{"formula": "CsI₆Na₂Pu", "sg": "R3, no. 146", "xc": "r²SCAN+rVV10", "effective mass of conduction electrons within the a–b plane [m_e]": 44}
{"formula": "Ca₂KN₄Re", "sg": "Pmn2₁, no. 31", "xc": "DFT (r2SCAN)", "magnitude of CQ(Ca) [MHz]": 3.25, "max. NQR freq. (Ca) [MHz]": 0.686, "electric field gradient Vzz at Re [×10²¹ V/m²]": 9.32, "(Vxx − Vyy)/Vzz at the Re site": 0.49, "magnitude of CQ(Re) [MHz]": 437, "max. NQR freq. (Re) [MHz]": 126}
{"formula": "BaMg3Al", "sg": "P21/m", "xc": "DFT (r2SCAN)", "remark": "metallic, and in good metals electrons carry most of the heat", "ratio of bulk to shear moduli (K/G)": 1.56, "longitudinal acoustic velocity [km/s]": 4.32, "vt [km/s]": 2.54, "mean sound velocity vm [km/s]": 2.81, "Debye temperature θD [K]": 273, "minimum phonon thermal conductivity [W/(m·K)]": 0.56}
{"formula": "Cu₃NbNi₄O₁₂", "sg": "Cm, no. 8", "xc": "r²SCAN+U", "distance between the nearest copper and oxygen atoms [Å]": 1.81, "distance between the nearest nickel and oxygen atoms [Å]": 1.86, "distance between the nearest niobium and oxygen atoms [Å]": 2.10}
{"formula": "Ge₂Pd₈Sn", "sg": "C2/m, no. 12", "xc": "DFT (r2SCAN)", "Pd 4d contribution to N(EF) in states per eV per Pd atom": 0.26, "Sn 5s contribution to N(EF) in states per eV per Sn atom": 0.065, "Sn 5p contribution to N(EF) in states per eV per Sn atom": 0.41, "Ge 4s contribution to N(EF) in states per eV per Ge atom": 0.086, "Ge 4p contribution to N(EF) in states per eV per Ge atom": 0.39}
{"formula": "Al₆Ge₄La₂Pt", "sg": "R-3m, no. 166", "xc": "DFT (r2SCAN)", "modulus of rigidity [GPa]": 49.5, "Young's modulus (Y) [GPa]": 124, "Poisson coefficient": 0.25, "crystallographic density Dx [g/cm3]": 5.57, "bulk modulus under hydrostatic loading [GPa]": 84.4, "A^U": 0.29}
{"formula": "C₂₀H₂₀Cu₅N₆O₁₄", "sg": "P-1, no. 2", "xc": "r²SCAN+rVV10 shifted to the HSE06 gap", "refractive index n (λ → ∞)": 1.75, "ε∞": 3.06, "index of refraction at 589 nm": 1.78, "Δn (long-wavelength limit)": 0.296, "Δn(589 nm)": 0.326, "Vd": 29}
{"formula": "C₁₄H₁₈Cl₃NO₂S", "sg": "P2₁, no. 4", "xc": "r²SCAN+rVV10", "electric field gradient Vzz at N [×10²¹ V/m²]": 8.66, "(Vxx − Vyy)/Vzz at the N site": 0.13, "magnitude of CQ(N) [MHz]": 4.28, "max. NQR freq. (N) [MHz]": 3.35, "electric field gradient Vzz at S [×10²¹ V/m²]": -18.6, "(Vxx − Vyy)/Vzz at the S site": 0.22}
{"formula": "Ag₂KSbSe₄", "sg": "I-42m, no. 121", "xc": "hybrid DFT (HSE06)", "calculated minimum direct energy gap [eV]": 1.20, "calculated band gap with SOC [eV]": 0.65, "calculated lowest direct bandgap including spin-orbit interaction [eV]": 1.21}
{"formula": "FeMnOTe", "sg": "P2₁/m, no. 11", "xc": "DFT (r2SCAN)", "manganese 3d occupation number per atom": 5.2, "DOS-weighted average of E − EF over occupied Mn 3d states [eV]": -3.68, "iron 3d occupation number per atom": 6.5, "DOS-weighted average of E − EF over occupied Fe 3d states [eV]": -3.36, "oxygen 2p occupation number per atom": 5.2, "DOS-weighted average of E − EF over occupied O 2p states [eV]": -5.65}
{"formula": "O₆Sn₂Zr", "sg": "P-31m, no. 162", "xc": "r²SCAN shifted to the HSE06 gap", "refractive index n (λ → ∞)": 1.99, "ε∞": 3.95, "index of refraction at 589 nm": 2.03, "Δn (long-wavelength limit)": 0.049, "Δn(589 nm)": 0.047, "Vd": 38}
{"formula": "HgKTeTl", "sg": "F-43m, no. 216", "xc": "r²SCAN+rVV10 shifted to the HSE06 gap", "refractive index n (λ → ∞)": 3.28, "ε∞": 10.8, "index of refraction at 589 nm": 4.55, "photon energy at which the direct absorption coefficient reaches 1 μm⁻¹ [eV]": 1.65, "calculated absorption edge offset above Eg [eV]": 0.00, "photon energy at which the direct absorption coefficient reaches 10 μm⁻¹ [eV]": 1.85}
{"formula": "AgAlHg₂Te₄", "sg": "I-42m, no. 121", "xc": "r²SCAN + spin-orbit coupling", "valence-band ΔSO [eV]": 0.70, "VB spin splitting [meV]": 5, "coefficient α of the SOC-induced valence-band spin splitting [eV Å]": 0.19, "SOC-induced conduction-band spin splitting [meV]": 0.00, "linear spin-splitting coefficient of the conduction band [eV Å]": 0.17}
{"formula": "F₈NpRb₂Tl", "sg": "I-4m2, no. 119", "xc": "DFT (r2SCAN)", "net magnetic moment μ [μ_B/atom]": 0.17}
{"formula": "Ca3MgCu", "sg": "P21/m", "xc": "DFT (r2SCAN)", "worst-axis resistivity scaling figure of merit ρ0 × λ [×10⁻¹⁶ Ω m²]": 24.3}
{"formula": "AgReBr6", "sg": "R-3", "xc": "r²SCAN+rVV10", "calculated Eg [eV]": 0.00}